DFT results

Task: estimate the DFT (r2SCAN) result for the (11-1) surface of CrS (C2/c) (remark: may be polar).
Answer: surface energy 0.9 J/m2

Q: What does r2SCAN+rVV10 give for the CrThS3 (0 1 1) surface (Pnma) (remark: may be polar)?
A: The surface energy is 1.0 J/m2.

Q: What does DFT (r2SCAN) give for the (111) surface of ZrTi2O2 (Cmmm)?
A: The surface energy is 1.9 J/m2.

Q: What does DFT (r2SCAN) give for the Ni6Ga3GeAs2 (0 1 1) surface (Pmn2_1) (NM calculation)?
A: The surface energy is 1.5 J/m2.

Q: What does DFT (r2SCAN) give for the BeB10C4 (1 0 -1) surface (C2)?
A: The surface energy is 2.4 J/m2.

Q: What does DFT (r2SCAN) give for the KLiHgGe (0 0 1) surface (P2_1/m)?
A: The surface energy is 0.2 J/m2.

Q: What does r2SCAN+U give for a (1 1 1)-oriented surface of MnO2 (manganese(IV) oxide) (Pbcn)?
A: The surface energy is 1.6 J/m2.

Task: estimate the r2SCAN+rVV10 result for the (210) surface of Mo2MnB2 (P4/mbm).
Answer: surface energy 3.6 J/m2

Q: What does DFT (r2SCAN) give for the Co6PdPt (1 0 3) surface (P4/mmm)?
A: The surface energy is 2.1 J/m2.

Task: estimate the DFT (r2SCAN) result for the Cs3Ag3Bi2 (0 4 1) surface (Cmce) (remark: perhaps lowered by a distortion).
Answer: surface energy 0.3 J/m2

Q: What does DFT (r2SCAN) give for the CsAgBr2 (1 3 1) surface (Cmcm)?
A: The surface energy is 0.1 J/m2.

Task: estimate the DFT (r2SCAN) result for the Nb8Mn12Be3Al (1 0 1) surface (P2/m).
Answer: surface energy 2.6 J/m2

Q: What does DFT (r2SCAN) give for the Y4MgFe (1 1 1) surface (F-43m)?
A: The surface energy is 1.0 J/m2.

Task: estimate the DFT (r2SCAN) result for the MnBe (2 1 0) surface (Pm-3m).
Answer: surface energy 2.5 J/m2

Q: What does DFT (r2SCAN) give for the Y2Co3Ru (10-11) surface (R-3m)?
A: The surface energy is 1.6 J/m2.

Task: estimate the r2SCAN+rVV10 result for a (1 0 0)-oriented surface of FeTe2 (iron ditelluride) (C2/m).
Answer: surface energy 0.5 J/m2

Q: What does DFT (r2SCAN) give for the Mn2SiO5 (0 0 1) surface (I4_1/a)?
A: The surface energy is 0.9 J/m2.

Q: What does DFT (r2SCAN) give for the MgSi (1 0 1) surface (P2_1/m)?
A: The surface energy is 0.8 J/m2.

Task: estimate the DFT (PBEsol) result for the (22-1) surface of LiCa6Ni5N6 (P2/m).
Answer: surface energy 1.2 J/m2

Task: estimate the DFT (r2SCAN) result for the Ni2Cu (0001) surface (P-3m1).
Answer: surface energy 1.8 J/m2

Q: What does DFT (r2SCAN) give for the (110) surface of Zr2(BO4)(PO4) (I-4)?
A: The surface energy is 0.8 J/m2.

Q: What does DFT (r2SCAN) give for the TaNi9Ga2 (1 0 0) surface (P4/mmm)?
A: The surface energy is 2.5 J/m2.

Q: What does DFT (r2SCAN) give for the (112) surface of TaNbMn4Sn2 (P4/mmm)?
A: The surface energy is 1.4 J/m2.

Task: estimate the r2SCAN+rVV10 result for the BaIn2Sn2Sb2 (01-18) surface (R-3m).
Answer: surface energy 0.6 J/m2

Task: estimate the DFT (r2SCAN) result for the (111) surface of Bi2MoO6 (Cmce) (remark: perhaps lowered by a distortion).
Answer: surface energy 0.5 J/m2

Task: estimate the r2SCAN+rVV10 result for the CsRbCu4F12 (1 1 2) surface (Pmn2_1) (remark: may be polar).
Answer: surface energy 0.7 J/m2

Task: estimate the DFT (r2SCAN) result for the BaSb2Te4 (1 0 0) surface (Pnma).
Answer: surface energy 0.2 J/m2

Q: What does DFT (r2SCAN) give for the (201) surface of CaPd4Si2 (P42/mnm)?
A: The surface energy is 1.4 J/m2.

Task: estimate the DFT (r2SCAN) result for the (103) surface of HfTi2C3 (Immm).
Answer: surface energy 1.8 J/m2

Q: What does DFT (r2SCAN) give for a (1 1 0)-oriented surface of Tm2Ge2O7 (thulium digermanate) (Fd-3m)?
A: The surface energy is 1.4 J/m2.

Task: estimate the DFT (r2SCAN) result for the Fe2GeO5 (1 0 0) surface (P-1).
Answer: surface energy 0.9 J/m2

Task: estimate the r2SCAN+rVV10 result for the GdIBr (10-10) surface (P6_3mc).
Answer: surface energy 0.5 J/m2